DFT results

At the WC level, Co3Cu (P-6m2) shows a density of states within about 0.2 eV of the Fermi level of 0.983 states/eV per atom, a mean Fermi velocity of 2.771 10⁵ m/s, a spin polarisation near the Fermi level of -65.48 % and a largest spin moment on one atom of 1.554 μB.

According to r²SCAN, TaNiPt (C2/m) has a volume of 14.8 Å³ per atom.

At the r²SCAN level, PdAuSb2 (P-3m1) shows a density of states within about 0.2 eV of the Fermi level of 0.394 states/eV per atom and a mean Fermi velocity of 7.973 10⁵ m/s.

At the LDA level, NiSe2 (P63mc) shows a bulk modulus of 70 GPa.